{"compound": "BiAgTe", "space_group": "C2/c", "method": "HSE12", "calculated band gap [eV]": 0.56}
{"compound": "Mg4NiPtS8", "space_group": "C2/m", "method": "PBEsol+DMFT", "largest screened d-shell local moment in the paramagnetic phase [Bohr magnetons]": 0.162, "max. d-shell μ_inst [Bohr magnetons]": 1.136, "mass enhancement factor": 1.109}